{"compound": "MoGaAl", "space_group": "P-1", "method": "r2SCAN", "plasma frequency [eV]": 1.61, "root-mean-square Fermi velocity [×10⁵ m/s]": 2.71, "product of electrical resistivity ρ and carrier mean free path λ [×10⁻¹⁶ Ω m²]": 54.9, "min. plasma freq. [eV]": 1.41, "maximum Drude plasma frequency [eV]": 1.85, "resistivity–mean free path product along the best axis [×10⁻¹⁶ Ω m²]": 44.0}
{"compound": "DyRh2Ge2", "space_group": "I4/mmm", "method": "r2SCAN", "plasma frequency [eV]": 4.07, "root-mean-square Fermi velocity [×10⁵ m/s]": 4.63, "product of electrical resistivity ρ and carrier mean free path λ [×10⁻¹⁶ Ω m²]": 16.2, "min. plasma freq. [eV]": 3.43, "maximum Drude plasma frequency [eV]": 5.11, "resistivity–mean free path product along the best axis [×10⁻¹⁶ Ω m²]": 11.2}